Calculated properties

formula; symmetry; system; theory; remark; result
Si4O5N2/Si(001) stack; -; "O atom (bonded to 2 Si at 1.61 to 1.64 Å with an angle of 147°; 2.4 Å from the defect's centre; 0.6 Å into the amorphous Si4O5N2 from the interface) at a regular Si-Si bond with added F (charge 0; spin moment 1 μB; 0.9 Å into the Si from the interface) in a stack"; r2SCAN ΔSCF on HSE06 geometries; "atoms' shifts narrowly missed their lab check; one small model of the interface; the mean of any spin-split line; a bond of the stack has broken"; O 1s CLS vs. mean BE inside defect-free a-Si4O5N2 -0.83 eV
CH3CH(CH3)OH* → CH3CH(CH3)O* + H* on Ru(0001) already carrying 2.9 × 10¹⁴ PF3/cm²; -; 1.02 nm² surface supercell; harmonic transition-state theory on optB88-vdW//rev-vdW-DF2; "the same calculation in rev-vdW-DF2 missed its lab check on clean surfaces' barriers; may be too fast, as any rise to the separated fragments isn't counted"; "decadic logarithm of the forward rate coefficient in s⁻¹ at 200 °C 6.0; decadic logarithm of the forward rate coefficient in s⁻¹ at 300 °C 7.2; decadic logarithm of the forward rate coefficient in s⁻¹ at 400 °C 8.0"
combined attack of HF and H3O⁺ in water that cleaves the W–N bond of the oxidized tungsten nitride surface model WO2(OH)-NHWO2OH; -; microsolvated by 3 additional waters, etchant at 1 mol L⁻¹ with its components already associated, alternative to the lowest-energy path found, new group first adds to the metal; r2SCAN-D4/SMD//B3LYP-D4; "this method missed its lab check; the metal has fewer neighbors than in many solids, so may react far more easily than its film; the metal may hold too few waters; ωB97M-V's barriers on metals are below measured ones; forms with a further bridge, which can be much lower, were left out"; Gibbs energy of activation at 25 °C taken as the largest increase from the reactants or any preceding minimum 22.7 kJ/mol
polar o-HfO2 with 6.25% of the cations replaced by Y and 1.56% of the O sites left vacant as compensation; -; (001) thin film, 0% epitaxial strain, one Hf30Y2O63 SQS supercell, lowest unconstrained path found for ferroelectric switching of 32 f.u.; r2SCAN+rVV10; -; "transition-state volume per cation 33.58 Å^3; calculated Eg (at the transition state) 4.15 eV"
nickel (Ni); Fm-3m; Cr–vacancy pair, in the lowest-lying minimum on its diffusion path; PBEsol; -; "m_loc (solute) -1.6 μ_B; ΔM_tot (defective minus pristine cell) -5.7 μ_B"
Al/Cu-terminated η2-CuAl(001) slab (axes b < c < a) with adsorbed CN; -; 1.23 nm² surface supercell; RPBE//rev-vdW-DF2; "not checked against measurements; the surface itself rearranges"; average formation energy ΔE_form per adsorbed species at 5.7 adsorbates/nm², with gaseous CH4, NH3 and H2 as references 2.71 eV
single F atom adsorbed on the S side of free-standing 2H Janus WSSe monolayer; -; -; HSE06; such sites, shapes and spins missed their lab check; "vertical distance of F above the outermost atomic plane, charge 0 1.72 Å; Bader net charge on fluorine in charge state 0 -0.55 e; spin magnetic moment per supercell, charge state -1 0.0 μ_B; F–S bond length to the nearest neighbor (q = -1) 2.47 Å; vertical distance of F above the outermost atomic plane, charge -1 1.68 Å; Bader net charge on fluorine in charge state -1 -0.77 e"
polar o-ZrO2 with 3.12% of the cations replaced by Be and 1.56% of the O sites left vacant as compensation; -; +2% biaxially strained (111) film, disorder represented by a single Zr31BeO63 SQS, concerted polarization flip, polar and spacer layers exchanging roles; r2SCAN+rVV10; not checked against measurements; "barrier height for polarization switching 26.9 meV per formula unit; energy of the switched state relative to the initial state, with the dopant sites unchanged -0.3 meV per formula unit; c-axis spontaneous polarization, half the polarization change on switching 39.5 μC/cm²; spontaneous polarization along the film normal 22.6 μC/cm²"
molybdenum (Mo); Im-3m; cleavage along a (100) plane decorated with F interstitials, 1 F per 4 primitive in-plane unit cells (planar density 2.52 × 10¹⁴ cm⁻²), electrically neutral cell, fracture plane between layers initially 1.58 Å apart; r2SCAN; "not checked against measurements; r2SCAN probably overstates the clean faces' magnetism"; "change in relaxed cleavage energy per fluorine atom (energy of segregation from the crystal to the cleaved surface, negative means embrittlement) -5.99 eV; relaxed (W_sep − W_sep,pure)/W_sep,pure -35.5 %; relaxed cleavage energy (sum over both faces) 4.39 J m-2"
an extra C atom in amorphous Ta4N; -; in one cell, at the highest saddle of the easiest endless path, with nearby atoms Ta 2.03, Ta 2.04, Ta 2.25, Ta 2.26, Ta 2.28 Å away; r2SCAN; a learned potential made the glass; "atoms-in-molecules (AIM) net charge on the C atom -1.77 e; approximate partial volume of C 7.5 Å^3; largest displacement of any host atom (here Ta) 0.34 Å"
F_O defect in amorphous InGaZnO4 with a low mass density of 4.75 g cm⁻³; -; O site, d(Ga–O) = 1.86, 1.89 Å and d(In–O) = 2.23 Å in the defect-free cell; HSE06 (relaxed in HSE06); "a learned potential made the glass; not checked against measurements; one site in one model"; Fermi level, counted upwards from the conduction band minimum, at which the ion takes two electrons and parts into a neutral O vacancy and a distant ion (charge +1) 0.38 eV
otherwise H-terminated Ge(110); -; reaction Si2Cl6(g) → SiCl3* + SiCl3* (dissociative adsorption) at two bonded surface atoms (bare Ge and bare Ge), surface cell area 1.36 nm²; RPBE//r2SCAN+rVV10; not checked against measurements; "adsorption energy before reaction (negative if bound) 0.34 eV; product energy referenced to the separated reactants 0.42 eV"
titanium nitride (TiN); Fm-3m; type A step edge (close-packed, square-microfaceted) on the titanium-terminated (111) face, single-layer unreconstructed step on the (113) vicinal, terrace width 4.3 Å, second most stable termination in PBEsol at mid-range chemical potentials, lowest-CN site Ti (CN = 3), ΔN_N = +0.33 per period relative to the stoichiometric crystal and terraces; PBEsol; -; "drop in ledge energy per repeat length on geometry optimization 279 meV; number of extra broken bonds per step period relative to the terraces (2.53 Å cutoff) 0.00; period along the step edge 2.98 Å; ledge height 2.43 Å"
amorphous In-Zn oxide (In:Zn = 1:2); -; "O atom (bonded to 2 In and 2 Zn; 3.37 Å from the defect) at interstitial H (charge +1; as a hydroxyl; nearest metals Zn at 2.5 Å, In at 2.6 Å, Zn at 2.6 Å, Zn at 2.6 Å and In at 3.0 Å)"; r2SCAN; "not checked against measurements; a learned potential made the glass; includes a lasting rearrangement of the glass; without the cell's charged background, about 0.2 eV higher per unit of positive charge; with the core hole its sign may differ"; "initial-state ΔBE(O 1s) vs. the O mean in the defect-free film 0.07 eV; O 1s binding energy shift without final-state effects, relative to the same atom in the absence of the defect 0.11 eV"
the aqueous conversion of [Cd(C6H4O2)(OH)(H2O)2]⁻ (square pyramidal, singlet, ligand bound by 2 phenolic O) to [Cd(C6H4O2)(OH)(H2O)]⁻ (tetrahedral, singlet, ligand bound by 2 phenolic O); -; "balanced by liquid water; ligand, in any protonation state: catecholate"; ωB97M-V/SMD//B3LYP-D4 with 12 explicit outer waters and a learned potential's vibrations; "not checked against measurements; unsure by about 10 kJ/mol"; standard Gibbs energy change (ΔG°, 25 °C) 28.0 kJ/mol
alpha-gallium nitride; -; complex of Ga-site Al and Ga-site Ca, charge +1, spin 1, about C1 symmetry, nucleus: N with 3 Ga at 1.96 to 1.98 Å and 1 Ca at 2.27 Å, with the most spin; DD-PBE0 on HSE06 geometries; -; "¹⁴N isotropic hyperfine coupling constant 11.9 MHz; nitrogen-14 anisotropic hyperfine parameter (A∥ − a)/2 16.5 MHz; e²Qq/h (¹⁴N) 3.51 MHz; spin-up minus spin-down electron count in the atom's Voronoi cell 0.698 electrons"
V_Ge near the SiO2/Si0.5Ge0.5(001) interface with Si0.5Ge0.5 coherently strained to Si; -; 9.0 Å from interface 2 on the Si0.5Ge0.5 side, at a site with 2 Ge and 2 Si nearest neighbours; HSE06; "one site in one model; one charge is only metastable; the defect moves or rebonds away from this site; this method missed its lab check"; "ε(-3/-4) − E_VBM, Si0.5Ge0.5 1.27 eV; E_CBM(Si0.5Ge0.5) − ε(-3/-4) -0.54 eV; -3/-4 trap level above the valence band edge of amorphous SiO2 5.97 eV; EC − Et (-3/-4, a-SiO2) 1.50 eV"
Na2Si2O5 in non-crystalline form; -; one He atom, at one cell's bottleneck, in a ring of 1 Na, 5 Si and 6 O atoms, centred 1.51 Å from the nearest atom of the undisturbed glass, closest contact He to Na 2.01 Å; PBE0-D3(BJ) on r2SCAN+rVV10 geometries; "not checked against measurements; a learned potential made the glass; the top is approximate, as no saddle converged"; "Ea for permeation (highest transition state on the easiest route through the glass vs. the free gas) 0.65 eV; activation energy for diffusion, from the most stable site to the top of the easiest path through the glass 0.63 eV"
the reaction Zr(CH3O)(MeCp)(CH3)* → Zr(CH3O)(MeCp)* + CH3* on Si-terminated ZrSi2(021) (axes c < a < b); -; -; r2SCAN+rVV10//rev-vdW-DF2; "the same calculation in rev-vdW-DF2 missed its lab check; DFT didn't follow the whole path"; forward activation barrier from the adsorbed reactant 0.24 eV
isolated Mn adatom on strained Al(111) (in-plane εxx = εyy = −3%); -; -; transition-state theory on r2SCAN+rVV10; "not checked against measurements; only a scale, as the barrier is under 3 kT"; "surface-diffusion hop rate per path, lowest-barrier direction, 25 °C 6.4e+11 s⁻¹; surface-diffusion hop rate per path, lowest-barrier direction, 100 °C 8.2e+11 s⁻¹; surface-diffusion hop rate per path, lowest-barrier direction, 250 °C 1.1e+12 s⁻¹; surface-diffusion hop rate per path, lowest-barrier direction, 400 °C 1.3e+12 s⁻¹"
Al(N(CH3)2)2(C5H5)_ads → Al(N(CH3)2)2_ads + C5H5_ads on the Al-terminated RuAl (100) surface; -; -; rev-vdW-DF2; "this method missed its lab check; an adsorbate's ring lies on the surface, and has nearly left its metal"; forward activation barrier from the adsorbed reactant 0.41 eV
β-silicon nitride; P63/m; Si-site Tc, charge +1, spin 1, about Cs symmetry, nucleus: Si with 4 N at 1.72 to 1.76 Å, 3.23 Å from the atom with the most spin, mean of 2 alike; r2SCAN on HSE06 geometries; -; spin-up minus spin-down electron count in the atom's Voronoi cell 0.012 electrons
Ru2Al3; I4/mmm; La diffusion via vacancies, replacing aluminum, with an aluminum-site vacancy as its partner; PBEsol on r2SCAN geometries; not checked against measurements; impurity–vacancy binding energy (positive if attractive) 1.48 eV
amorphous In-Zn oxide (In:Zn = 1:5); -; "Zn atom (bonded to 4 O; 2.72 Å from the defect) at an O vacancy holding two H (charge +2; as one H on metal and a hydroxyl; the missing O was bonded to 4 Zn; nearest metals Zn at 1.9 Å, Zn at 2.0 Å, Zn at 2.2 Å, Zn at 2.4 Å and Zn at 2.7 Å)"; r2SCAN; "not checked against measurements; a learned potential made the glass; without the cell's charged background, about 0.2 eV higher per unit of positive charge; with the core hole its sign may differ"; "initial-state ΔBE(Zn 1s) vs. the Zn mean in the defect-free film -0.20 eV; Zn 1s binding energy shift without final-state effects, relative to the same atom in the absence of the defect 0.05 eV"
wurtzite zinc oxide; P63mc; complex of O-site N and O-site S, charge 0, spin 1/2, about Cs symmetry, nucleus: Zn with 1 N at 1.97 Å and 3 O at 2.00 Å, 1.97 Å from the atom with the most spin; HSE06; the isotropic part lacks core polarization; "⁶⁷Zn Fermi contact parameter a -15.4 MHz; Zn-67 anisotropic HFCC A_dip (A∥ = A_iso + 2A_dip) 2.67 MHz"
reaction Rh(cod)(Cp)* + H* → Rh(cod)* + CpH* on Rh(100); -; cod: 1,5-cyclooctadiene; r2SCAN+rVV10//rev-vdW-DF2; "the same calculation in rev-vdW-DF2 missed its lab check; the path may rise further; only an estimate, as no saddle converged"; ΔE‡ from the separately adsorbed reactants 0.17 eV
alpha-aluminum oxide; -; complex of Al-site Zn and Al-site Zr, charge +1, spin 1/2, about C1 symmetry, nucleus: Al with 6 O at 1.85 to 2.02 Å, 2.02 Å from the atom with the most spin; r2SCAN on HSE06 geometries; -; "²⁷Al CQ 3.51 MHz; spin-up minus spin-down electron count in the atom's Voronoi cell -0.004 electrons"
the reaction Hf(CH3O)(CH3)* → Hf(CH3)* + CH3O* on Si-terminated HfSi(210) (axes b < c < a); -; -; r2SCAN+rVV10//rev-vdW-DF2; the same calculation in rev-vdW-DF2 missed its lab check; forward activation barrier from the adsorbed reactant 1.75 eV
gaseous Ru(OAc)3; -; name: tris(acetato)ruthenium; binary-encounter-Bethe (BEB) theory on G0W0 levels//ωB97X-D3(BJ); not checked against measurements; "maximum total ionisation cross section by electron impact 29.8 Å²; energy of the electron-impact ionisation cross-section maximum 86 eV"
the second transition state in the aqueous cleavage of the Ge-N bond of GeF3-NHGe(OH)3 (a cluster model of the oxidised surface of a nitride of Ge) by HCl; -; "3 further explicit waters, etchant at 1 mol/L, its parts already together, associative path; at this point: H transfer"; B3LYP-D4/C-PCM; -; "interatomic distance r(Ge-N) for the bond to the departing group 1.885 Å; magnitude of the imaginary vibrational frequency 828 cm^-1"
amorphous In-Ga-Zn-O (In:Ga:Zn = 1:2:1); -; "Ga atom (with a share of the trapped electrons; neighbours O at 1.86, 1.98 and 1.99 Å; nearest metal Zn at 2.36 Å; 3.17 Å from the defect) at interstitial H (charge -1; as a hydroxyl; nearest metals Zn at 2.2 Å, Ga at 2.2 Å, In at 2.7 Å, Zn at 2.8 Å and Ga at 3.1 Å)"; HSE06 on r2SCAN geometries; "such values missed their lab check; a learned potential made the glass; metals trap two of the electrons, and in HSE06 such forms are almost never as stable as charge +1"; "⁷¹Ga quadrupolar coupling constant C_Q -29.1 MHz; EFG tensor asymmetry 0.75"
second intermediate of Si–O bond scission in SiF3–OSi(OH)3 (SiO2 cluster model) by aqueous F⁻; -; "4 further explicit waters, etchant at 1 mol/L, associative path; at this point: adduct"; B3LYP-D4/C-PCM; -; interatomic distance r(Si-O) for the bond to the departing group 1.706 Å